Compound, Space group, System, Functional, Computed band gap Eg [eV]
Hf1 Ir2 Sc1, "P4/mmm, No. 123", "(110) slab, 8.8-Å-thick slab", optB88-vdW, 0.00